{"compound": "the transition state in the aqueous cleavage of the Mo-N bond of MoO2(OH)-NHMoO2OH (a cluster model of the oxidised surface of a nitride of Mo) by OH⁻", "system": "3 further explicit waters, etchant at 1 mol/L, hydrolysis; at this point: Mo-N breaks", "method": "B3LYP-D4/C-PCM", "Mo-N bond distance (bond to the leaving group) [Å]": 3.207, "magnitude of the imaginary wavenumber [cm⁻¹]": 103}